Calculated properties

HSE06 on r2SCAN+rVV10 geometries run on zb-Al0.67Sc0.33N with 18.8% of the cations replaced by Ca and 6.25% of the N sites left vacant for charge compensation, relaxed lattice parameters and positions (zero stress), one Al23Sc16Ca9N45 SQS, no configurational averaging (remark: not checked against measurements) finished: energy relative to the wurtzite phase = 167.9 meV per formula unit